First-principles data

1. gas-phase dissociative ionization e⁻ + Si(allyl)Cl3 → Si(allyl)Cl2 + Cl⁺ + 2 e⁻: CCSD(T)//ωB97X-D3(BJ) (remark: not checked against measurements) 0 K thermochemical threshold energy 17.69 eV
2. hydroxylated m-HfO2(-111) with terminal and bridging OH coverages of 2.3 and 2.3 nm⁻², C atom (bonded to 3 H and C; one of 2 alike) of intact adsorbed tricarbonyl(2,3-dimethylbutadiene)ruthenium, coverage 0.76 per nm²: r2SCAN ΔSCF on r2SCAN+rVV10 geometries (remark: not checked against measurements) core-level C 1s binding-energy shift (relative to C bonded to 3 H and C in gaseous Ru(dmbd)(CO)3) -0.63 eV, initial-state part of the C 1s shift (relative to C bonded to 3 H and C in gaseous Ru(dmbd)(CO)3) 0.35 eV, final-state (screening) part of the C 1s shift (relative to C bonded to 3 H and C in gaseous Ru(dmbd)(CO)3) -0.98 eV
3. hafnium nitride (HfN) (No. 225), interstitial Ru diffusion: RPBE on r2SCAN geometries (remark: not checked against measurements; sensitive to the numerical settings) migration barrier in all three dimensions 0.34 eV, transition-state solution energy of Ru, highest saddle, vs. elemental bulk Ru 9.03 eV, direct interstitial hopping barrier (no intermediate substitutional configuration) 0.17 eV
4. C (Fd-3m), Al on C's site, charge +1, spin 1, about C3v symmetry, nucleus: C with 4 C at 1.53 to 1.54 Å, 3.73 Å from the atom with the most spin, mean of 6 alike: r2SCAN on HSE06 geometries (remark: probably depends on the cell's size; in a test radical the isotropic part was over 25% off the all-electron value) isotropic ¹³C hyperfine coupling constant 1.25 MHz, ¹³C anisotropic hyperfine parameter b (A∥ = a + 2b) 0.93 MHz
5. W(NtBu)2(NMe2)2 adsorbed on amorphous Si3N4 with 4.3 NH2 and 4.3 NH per nm², coverage 0.43 per nm², intact: RPBE-D3//r2SCAN+rVV10 (remark: not checked against measurements; partly dissociated, with a bond stretched by over 18%; one small patch, and a learned potential made the glass; the surface is metastable, as it has a lower form; a bond of the surface opens) ΔE_ads (negative means binding) -1.33 eV
6. amorphous SiO2 with 4.1 OH per nm², reaction [C4H12NSi]* + Mo(PhEt)2 → [C4H12NSi]Mo(PhEt)* + PhEt (Mo(PhEt)2 = bis(ethylbenzene)molybdenum) at a full inhibitor layer of bis(dimethylamino)dimethylsilane (bound by SiMe2(NMe2)2 + H* → SiC4H12N* + C2H7N; 2.1 per nm²), less one molecule per cell,, 1.45 nm² cell: ωB97M-V//r2SCAN+rVV10 (remark: not checked against measurements; a lower path may exist; from a constrained structure, not a true saddle; one patch of a glass that a learned potential made; the reference layer relaxed to a lower form; the slab has a lower form) transition-state energy relative to the separated reactants 1.54 eV, transition-state energy relative to the adsorbed state 2.60 eV
7. low-density amorphous InGaZnO4 (4.75 g/cm³), O atom (neighbours In at 2.09 Å (which has 4 O), In at 2.10 Å (5 O), In at 2.14 Å (5 O); 2.46 Å from the defect) at an O vacancy holding one H (charge +1; as H on metal; the missing O was bonded to 3 In; nearest metals In at 1.9 Å, In at 2.1 Å, In at 2.1 Å, Zn at 3.2 Å and Zn at 3.4 Å): HSE06 ΔSCF on r2SCAN geometries (remark: not checked against measurements; a learned potential made the glass; without the cell's charged background, about 0.2 eV higher per unit of positive charge) O 1s binding energy relative to the average for oxygen in the defect-free film -0.24 eV
8. C at a subsurface interstitial site of Si-terminated tetragonal WSi2(112), 1.2 C atoms/nm², most stable site 2.15 to 4.3 Å deep: BEEF-vdW on rescaled rev-vdW-DF2 geometries (remark: the same calculation in rev-vdW-DF2 missed its lab check on pure metals; a host atom moved far off its site) energy of absorption of carbon with respect to gaseous CH4 minus 2 H2 (negative when exothermic) 4.33 eV, energy relative to the adsorbed state C* 2.16 eV
9. Cu (No. 225), Mo-B pair (Mo on Cu's site and interstitial B), 108-site supercell, 2.01 Å apart, sharing 4 host neighbours, B beside 5 Cu: PBEsol on rescaled r2SCAN geometries (remark: not checked against measurements; the lone B has another site of nearly the same energy) binding energy (positive for attraction) 0.604 eV
10. gas-phase reaction Ir(hfac)(cod) + H2 → IrH(cod) + Hhfac, cod: 1,5-cyclooctadiene, hfac: hexafluoroacetylacetonato: ωB97M(2)//PBE0-D3(BJ) (remark: not checked against measurements; the saddle lies below the separated products; oxidative addition wasn't searched) HTS − ΣH(separated reactants) at 298 K, one step 108.6 kJ/mol
11. RuH(PF3) on Ru/Si-terminated RuSi(110) (CsCl prototype): optB88-vdW//rev-vdW-DF2 (remark: the same calculation in rev-vdW-DF2 missed its lab check) E_form using solid Ru and HF, PH3 and H2 gases as references -2.11 eV
12. the gas-phase dissociative electron attachment e⁻ + Si(CF3)Cl → Si(CF3)⁻ + Cl: ωB97M-V//ωB97X-D3(BJ) (remark: not checked against measurements) 0 K thermochemical threshold energy 2.82 eV